Simulation summary

Task: estimate the DFT-r2SCAN result for cadmium polonide (space group #58).
Answer: magnetic moment 0.00 μB per atom

Q: What does DFT-HSE06 give for B1 Cu1 S1 Se1 (space group #24)?
A: The calculated least direct gap is 2.59 eV.

Q: What does DFT-r2SCAN give for MgGaIrO5 (space group P-1)?
A: The density is 7.50 g/cm³, the cohesive energy is 4.94 eV/atom and the states at Fermi level is 0.187 per eV per atom.

Task: estimate the DFT-r2SCAN result for B1 Ru4 (space group #187).
Answer: calculated band gap 0.00 eV

Task: estimate the DFT-r2SCAN result for SrCrTiO6 (space group P-1).
Answer: density 3.87 g/cm³, energy above competing phases 50 meV/atom and cohesive energy 5.76 eV/atom

Q: What does r2SCAN+rVV10 give for Sn3NbTe5 (space group P1) (remark: the magnetic order is undecided)?
A: The largest atomic moment is 0.56 μB, the magnetisation is 0.04 T, the size of the spin polarisation at Fermi level is 34 % and the lead of parallel spins over the best other order is 0.0 meV per magnetic atom.

Task: estimate the DFT-r2SCAN result for the (1-11) surface plane of Ag2 Cu1 F4 O3 S1 (space group #1).
Answer: surface energy 0.19 J/m²

Task: estimate the r2SCANh result for β-boron trioxide (space group #36).
Answer: magnetic moment 0.00 μB per atom

Q: What does DFT-r2SCAN give for Cr1 Hf1 P1 (space group #62)?
A: The bulk modulus is 158 GPa.

Task: estimate the DFT-r2SCAN result for Cr4 Si3 (space group #63).
Answer: largest atomic moment 2.54 μB, magnetisation 0.00 T, size of the spin polarisation at Fermi level 0.00 % and lead of parallel spins over the best other order -155 meV per magnetic atom

Q: What does r2SCAN+rVV10 give for Hf1 Mo1 O5 (space group #14)?
A: The formation energy is -2.83 eV per atom.

Q: What does r2SCAN+U give for B7 Co3 I1 O13 (space group #161)?
A: The magnetic moment is 0.00 μB per atom.

Task: estimate the DFT-r2SCAN result for Mo1 N4 Ti2 (space group #10).
Answer: volume 10.0 Å³ per atom

Task: estimate the DFT-r2SCAN result for Ca1 F7 Li5 (space group #63).
Answer: formation energy -3.37 eV per atom

Task: estimate the r2SCAN+rVV10 result for As1 Sb1 Se1 Te2 (space group #62).
Answer: magnetic moment 0.00 μB per atom

Q: What does DFT-r2SCAN give for Al1 Si6 (space group #38)?
A: The formation energy is 0.03 eV per atom.

Task: estimate the r2SCAN+U result for Mn1 O2 Zn1 (space group #166).
Answer: gain of a spin spiral over the lowest collinear order 1.2 meV per magnetic atom, period of the spin spiral 10 Å, angle from collinear of the spiral's nearest spins that turn 73 ° and twist of the spin spiral 348 ° per nm

Task: estimate the DFT-r2SCAN result for Fe1 Hf2 N5 Zr1 (space group #55).
Answer: density 8.37 g/cm³, energy above competing phases 70 meV/atom, cohesive energy 6.63 eV/atom and states at Fermi level 0.18 per eV per atom

Q: What does r2SCAN+rVV10 give for Co3 Nb1 P2 (space group #11)?
A: The volume is 11.6 Å³ per atom.

Q: What does r2SCAN, by a search for non-collinear orders give for Cs2Ag4CdFe6F26 (space group Cm)?
A: The net moment with spins free to turn is 0.00 μB per formula unit.

Task: estimate the DFT-r2SCAN result for the (111) surface plane of Cu2 Nb1 O6 Sb1 (space group #12) (remark: may be polar).
Answer: surface energy 0.76 J/m²

Task: estimate the DFT-r2SCAN result for the (11-2) surface plane of Ca1 O5 Re1 Si1 (space group #15).
Answer: surface energy 1.35 J/m²

Task: estimate the DFT-r2SCAN result for Ag2 As1 Cu1 S4 (space group #121).
Answer: formation energy -0.16 eV per atom

Task: estimate the DFT-r2SCAN result for Cd6 O10 Pr2 (space group #12).
Answer: formation energy -1.79 eV per atom

Q: What does r2SCAN+rVV10 give for O5 Sb1 W1 (space group #1)?
A: The density is 7.31 g/cm³, the energy above competing phases is 27 meV/atom and the cohesive energy is 5.61 eV/atom.

Task: estimate the r2SCAN+rVV10 result for BiNb2O7 (space group Cc).
Answer: density 6.73 g/cm³, energy above competing phases 53 meV/atom and cohesive energy 5.99 eV/atom

Q: What does r2SCAN+rVV10 give for C1 Mn2 N3 (space group #115) (remark: not an altermagnet)?
A: The spin polarisation of a current along its best direction is 0.00 %.

Q: What does DFT-r2SCAN give for Mn3 N1 (space group #182)?
A: The shear modulus is 77 GPa and the Young's modulus is 181 GPa.

Q: What does DFT-HSE06 give for As1 B6 K2 Si1 (space group #166)?
A: The calculated least direct gap is 2.76 eV.

Q: What does DFT-r2SCAN give for Ag2 Mo1 Pd1 (space group #10)?
A: The density is 10.69 g/cm³, the energy above competing phases is 32 meV/atom, the cohesive energy is 3.90 eV/atom and the states at Fermi level is 0.36 per eV per atom.

Q: What does r2SCAN+rVV10 give for Bi2 Ir3 Ta3 (space group #8)?
A: The formation energy is -0.44 eV per atom.

Q: What does r2SCAN+U give for Fe2 Ga1 Ge7 Mg11 Mn7 O40 Rh1 Sn1 (space group #160)?
A: The density is 4.91 g/cm³.